Calculated properties

AgTaO3 in P4/mbm, (100) surface, ending in O over AgTaO by r²SCAN → outward displacement of the outermost O atoms relative to the slab centre -0.10 Å
magnesium tantalum oxide Mg$_3$Ta$_2$O$_8$ in C2/c, no. 15, (010) slab, top layer 2 Mg, then 2 O by r²SCAN → outward displacement of the outermost Mg atoms relative to the slab centre -0.81 Å
hafnium telluride HfTe in P$\bar{6}$m2, no. 187, (0001) slab, top layer half a layer of Te, then Hf by r²SCAN → outward displacement of the outermost Te atoms relative to the slab centre -0.05 Å
SrCd2Sb2 in P-3m1, (10-12) surface, ending in half a plane of Sr over Cd by r2SCAN+rVV10 → outward displacement of the outermost Sr atoms relative to the slab centre -0.21 Å
η-InCu$_2$(21$\bar{3}$0) surface in P6$_3$/mmc, no. 194, top layer half a layer of Cu, then CuIn by r²SCAN → outward displacement of the outermost Cu atoms relative to the slab centre -0.44 Å
Ga$_2$TeSe$_4$(101) surface in I4/m, no. 87, top layer Se, then Ga by r2SCAN+rVV10 → outward displacement of the outermost Se atoms relative to the slab centre 0.24 Å
PdCaTeO$_6$(10$\bar{1}$2) surface in P$\bar{3}$1c, no. 163, top layer 2 O, then 2 O and PdTe by r²SCAN → outward displacement of the outermost O atoms relative to the slab centre 0.00 Å
zircon-type TmPO$_4$(100) surface, top layer O, then TmPO$_2$ by r²SCAN → outward displacement of the outermost O atoms relative to the slab centre -0.01 Å